Computed values

Si3N4 [P63/m], cleavage through a sheet of interstitial H in the (10-10) plane, β-Si3N4-type structure, 9.06 H per nm² or 2 per primitive cell of the plane, neutral cell, cut between atomic planes 1.24 Å apart, with Si outermost on both sides by r²SCAN (remark: not checked against measurements; may depend on the slab's thickness) → E_seg per H atom (bulk → relaxed cleavage surface, negative values weaken cohesion) -1.77 eV, relative change in relaxed work of separation with respect to the pure crystal -52.2 %, relaxed work of separation W_sep (both surfaces combined) 2.35 J m⁻²